Computed values

With HSE06+D3(BJ), we obtain for a sheet of TaPdTe2 [P21/c] (1 layer) an average DOS within approximately ±0.2 eV of the Fermi level of 0.259 states/eV per atom.
With r²SCAN, we obtain for La2PdNi4Sb3 [P-4m2] an average DOS within approximately ±0.4 eV of the Fermi level of 0.666 states/eV per atom.
With DFT-LDA, we obtain for the (101) face of Sn2Rh [I4/mcm] (t_film = 8.5 Å) a computed electronic band gap of 0.0 eV. In the lab, bulk Sn2Rh (C16, I4/mcm) shows a band gap of 0 eV (a metal, no gap).
Calculations on La2SiO5 [P2_1/c] with r²SCAN yield an E_form of -3.6 eV per atom.
Calculations on a neutral missing Sn atom in Sn2In4Au3 [P-3m1] (calculated in a cell of 36 atoms) with HSE yield an average DOS within approximately ±0.4 eV of the Fermi level of 0.334 states/eV per atom.
With rVV10, we obtain for a sheet of TeAsI [P21/m] (1 layer) an ionization potential (IP) of 5.7 eV.
Calculations on a (110) film of Zr2MoCu (about 7 Å thick) with DFT-LDA yield an E_vac − E_F of 4.0 eV.
Calculations on the (11-20) face of ZnPdF6 [R-3] (t_film = 10.0 Å) with r²SCAN+D3(BJ) yield a computed smallest direct gap of 1.318 eV.